Q: What does r²SCAN+rVV10 give for La2YBi3 in Immm?
A: The density of states at the Fermi level is 0.098 per eV per atom.

Q: What does DFT (r2SCAN) give for SrZnSbF in P4/nmm?
A: The B/G is 2.75, the longitudinal wave speed cL is 3.69 km s⁻¹, the transverse elastic wave velocity vt is 1.83 km s⁻¹, the mean acoustic wave velocity is 2.05 km s⁻¹, the characteristic Debye temperature Θ is 218 K and the κL,min is 0.52 W/(m K).

Task: estimate the DFT (r2SCAN) result for La8Rh2IrPt in P2/m.
Answer: La 5d contribution to N(EF) in states per eV per La atom 0.98, La 4f contribution to N(EF) in states per eV per La atom 0.10, Rh 4d contribution to N(EF) in states per eV per Rh atom 0.13, Ir 5d contribution to N(EF) in states per eV per Ir atom 0.14 and Pt 5d contribution to N(EF) in states per eV per Pt atom 0.094

Task: estimate the DFT (r2SCAN) result for Sc2RuAl in Fm-3m.
Answer: average partial charge on scandium by Bader partitioning 1.46 e, average partial charge on ruthenium by Bader partitioning -2.11 e and average partial charge on aluminum by Bader partitioning -0.81 e

Q: What does r²SCAN+rVV10 give for NiSnBi in R-3m?
A: The reflectance at 450 nm is 55 %, the reflectance at 550 nm is 57 %, the reflectance at 633 nm is 55 % and the reflectance at 650 nm is 55 %.

Q: What does DFT (r2SCAN) give for ScCr6Si6 in P6/mmm?
A: The density of states at the Fermi level is 0.54 per eV per atom.

Task: estimate the DFT (r2SCAN) result for NbV2Si in Cmcm.
Answer: V–Si nearest-neighbor distance 2.42 Å and Nb–Si nearest-neighbor distance 2.61 Å

Q: What does hybrid DFT (HSE06) give for C9H15F3O3 in P6_3?
A: The computed band-gap energy is 6.46 eV.

Task: estimate the DFT (r2SCAN) result for La2ScIr3Ge4 in P-4m2.
Answer: interband contribution to ε2 at 0.5 eV 62, interband contribution to ε2 at 0.75 eV 41, interband contribution to ε2 at 1 eV 27, interband contribution to ε2 at 1.25 eV 18, interband contribution to ε2 at 1.5 eV 16 and interband contribution to ε2 at 2 eV 13

Q: What does DFT (r2SCAN) give for Er3Ag3Ga8 in Immm?
A: The bare plasma frequency ωpl is 3.05 eV, the Fermi velocity vF (rms) is 5.99 ×10⁵ m/s, the product of electrical resistivity ρ and carrier mean free path λ is 33.8 ×10⁻¹⁶ Ω m², the lowest Drude plasma frequency is 2.38 eV, the ħω_p (max) is 3.44 eV and the product of bulk resistivity and mean free path (ρ0λ) along the optimal axis is 28.5 ×10⁻¹⁶ Ω m².

Task: estimate the DFT (r2SCAN) result for Zr2NiAl5 in Pbam.
Answer: formation energy -0.56 eV atom⁻¹

Task: estimate the DFT (r2SCAN) result for Ba2Mg5Ga3 in Ibam.
Answer: formation energy -0.26 eV atom⁻¹

Task: estimate the DFT (r2SCAN) result for SrTi(BO3)2 in R-3.
Answer: me* in the ab plane 2.7 m_0 and me* along c 38 m_0

Task: estimate the r²SCAN+U result for HoCoB5O10 in P21/c (remark: 4f levels left out).
Answer: energy above the convex hull 2 meV per atom, ρ_calc 4.83 g/cm³ and total magnetic moment without the 4f contribution 3 μB per formula unit

Q: What does hybrid DFT (HSE06) give for HfS in P6_3/mmc?
A: The computed band-gap energy is 0.00 eV.

Q: What does DFT (r2SCAN) give for Ni2Cu2Zn3 in Cmmm?
A: The formation energy is -0.11 eV atom⁻¹.

Q: What does r²SCAN shifted to the HSE06 gap give for AgBi2InS5 in Cmc2_1?
A: The refractive index at 589 nm for light polarized along a is 3.43, the refractive index along the b axis at 589 nm is 3.37 and the nc(589 nm) is 3.24.

Q: What does DFT (r2SCAN) give for NiZn2 in Cmcm?
A: The n(Ni 3d) per atom summed over filled states is 9.1, the band center ε_3d − EF of occupied Ni states is -1.73 eV, the n(Zn 3d) per atom summed over filled states is 10 and the band center ε_3d − EF of occupied Zn states is -7.68 eV.

Q: What does DFT (r2SCAN) give for Ni2Rh5 in I4/mmm?
A: The total magnetic moment per atom is 0.43 μB/atom.

Task: estimate the r²SCAN+U result for Ra2UF8 in C2/m.
Answer: E_VBM − E_VBM(opposite spin) 2.50 eV and opposite-spin CBM relative to the overall CBM 0.92 eV

Q: What does r²SCAN+rVV10 give for SrLaAgS3 in Cmcm?
A: The EFG tensor eigenvalue Vzz for La is 3.80 ×10²¹ V/m², the EFG asymmetry parameter η at the La site is 0.66, the magnitude of the La quadrupole coupling constant is 18.9 MHz and the highest zero-field quadrupole resonance frequency of the La nuclei is 3.87 MHz.

Task: estimate the DFT (r2SCAN) result for Y3ScIn2 in Cmmm.
Answer: computed band-gap energy 0.00 eV

Q: What does DFT (r2SCAN) give for YScRh2 in P4/mmm?
A: The lightness in the CIE L*a*b* color space is 72, the a* value is 6, the yellowness (b*) is 19 and the C* value in CIELAB color space is 20.

Q: What does DFT (r2SCAN) give for PtAg6Au12 in R-3?
A: The atomic volume is 17.3 Å3/atom.